Simulation summary

1. PtSnSe(001) surface in #198, 12.7 Å slab: PBEsol (remark: doubtful: it includes the strain energy of another functional's geometry) surface energy 0.89 J/m2
2. In2AlSb2As in Imm2, (100) surface, 4.4 Å film: PET-OMat-S (machine-learned potential) surface energy 0.35 J/m2
3. beta-GaAlO3(100) surface, 11.7 Å slab: PET-OMAD-S+D3(BJ) (machine-learned potential) surface energy 1.08 J/m2
4. Ag2Ni3Sn2 in Cm, (010) surface, 8.0 Å film: MACE-MPA-0 (machine-learned potential) surface energy 0.93 J/m2
5. SnSi5C2(010) surface in #8, 7.1 Å slab: r2SCAN (remark: doubtful: it includes the strain energy of another functional's geometry) surface energy 1.31 J/m2
6. B2 AlRu in Pm-3m, (110) surface, 4.2 Å film: RPBE (remark: doubtful: it includes the strain energy of another functional's geometry) surface energy 2.22 J/m2
7. B4 MgSe(11-20) surface, 6.3 Å slab: r2SCAN (remark: doubtful: it includes the strain energy of another functional's geometry) surface energy 0.54 J/m2
8. CaLi2(100) surface in #139, 17.1 Å slab: MACE-MPA-0 (machine-learned potential) surface energy 0.44 J/m2
9. GeSc2Se2Te2 in Imm2, (100) surface, 8.4 Å film: LDA (remark: doubtful: it includes the strain energy of another functional's geometry) surface energy 0.40 J/m2
10. W2Mo in Fmmm, (010) surface, 8.9 Å film: EAM (force field) surface energy 2.43 J/m2
11. Ca3BN3(110) surface in #123, 5.1 Å slab: revPBE (remark: doubtful: it includes the strain energy of another functional's geometry) surface energy 0.57 J/m2
12. 4H-Ag(0001) surface in #194, 16.7 Å slab: PW91 (remark: doubtful: it includes the strain energy of another functional's geometry) surface energy 0.73 J/m2 [lab value: Ag (Fm-3m): mean surface energy 1.13 J/m² (solid-vapor interface)]
13. TaNbC2(10-10) surface in #164, 13.5 Å slab: PBEsol surface energy 2.25 J/m2
14. IrPtSi2(010) surface in #11, 7.2 Å slab: PET-MAD-S 1.6 (machine-learned potential) surface energy 1.90 J/m2
15. CoSe in P63/mmc, (10-10) surface, 6.2 Å film: SevenNet-0 (machine-learned potential) surface energy 0.33 J/m2
16. AuInSn(001) surface in #12, 11.6 Å slab: PBE surface energy 0.34 J/m2
17. ZnTe(110) surface, 10.9 Å slab: MACE-MPA-0 (machine-learned potential) surface energy 0.20 J/m2 [lab value: surface energy 0.56 J/m² ((110) face, fracture energy, fracture experiments)]
18. Ga2PAs(100) surface in #31, 7.9 Å slab: PBE surface energy 0.63 J/m2
19. Nb2Mo3(100) surface in #12, 6.5 Å slab: PBEsol surface energy 3.37 J/m2
20. MoCoSi in F-43m, (110) surface, 7.8 Å film: RPBE (remark: doubtful: it includes the strain energy of another functional's geometry) surface energy 1.74 J/m2
21. Fe3CoPdNi(010) surface in #38, 3.6 Å slab: EAM (force field) surface energy 1.74 J/m2
22. ZrTiO4(110) surface in #12, 7.4 Å slab: r2SCAN surface energy 0.79 J/m2
23. Ti2CN(100) surface in #59, 9.0 Å slab: PBEsol surface energy 3.55 J/m2
24. Ti2NbN3(001) surface in #139, 19.4 Å slab: optB86b-vdW (remark: doubtful: it includes the strain energy of another functional's geometry) surface energy 1.74 J/m2